crystal & case & theory & remark & binding energy (positive if bound) relative to interstitial F 3.2 Å into the amorphous SiO2 (Fermi level at the VBM of 4H-SiC) [eV] & binding energy (positive if bound) relative to interstitial F 3.2 Å into the amorphous SiO2 (Fermi level at mid-gap of 4H-SiC) [eV] & binding energy (positive if bound) relative to interstitial F 3.2 Å into the amorphous SiO2 (Fermi level at the CBM of 4H-SiC) [eV] \\
\hline
F added to a threefold-coordinated Si atom (bonded to three O) near the interface of SiO2 with the polar surfaces of 4H-SiC & depth 4.6 Å from interface 1 into amorphous SiO2, 4H-SiC Si face (0001) & DFT (r2SCAN) & one site in one model; the site was built around H, so may be tight; a lower structure may be missing; not checked against measurements & 4.42 & 4.42 & 3.32 \\